Simulation summary

formula	symmetry	method	result
GaInSrZn₂	I4mm	PBEsol	second-order elastic constant C33 88.80 GPa; second-order elastic constant C44 19.99 GPa; isotropically averaged Drude plasma energy 5.773 eV; bare in-plane plasma frequency ω_p,ab 5.517 eV; c-axis Drude plasma frequency 6.254 eV; orientation-averaged ρλ product 13.71 10⁻¹⁶ Ω m²
In₃Ru₂Ti₃	P-62m	PBEsol	bulk resistivity at room temperature 72.2 uOhm cm